formula & space group & method & VRH shear modulus G [GPa] & VRH-averaged elastic modulus E [GPa] & elastic constant C$_{11}$ [GPa] & elastic constant C$_{12}$ [GPa] & elastic constant C$_{13}$ [GPa] & experiment \\
\hline
anatase TiO2 & I41/amd & r²SCAN & 63.08 & 171.0 & 371.3 & 150.4 & 150.7 & TiO2 (P42/mnm): shear modulus 111.5 GPa (polycrystal, 298 K, density 4250 kg/m3, read from graph); TiO2 (rutile, P42/mnm): Young's modulus 290 GPa \\